{"formula": "clean (0001) surface of ruthenium", "case": "surface Ru atom (bonded to 9 Ru, and to P of the adsorbate; 0.1 Å above the adsorbate-free surface's top heavy atom; one of 3 alike) beside reacted PCl3 (split into P (on Ru) and 3 × Cl (on Ru)), 0.99 nm⁻² coverage", "xc": "PBEsol ΔSCF on r2SCAN+rVV10 geometries", "remark": "its lab check passed, but had no case like this; other products may be lower", "EB(Ru 3d5/2) (EF = 0, calibrated to one experimental line) [eV]": 279.71, "ruthenium 3d5/2 core-electron binding energy shift (ΔCEBE) from the same level in the substrate [eV]": -0.28}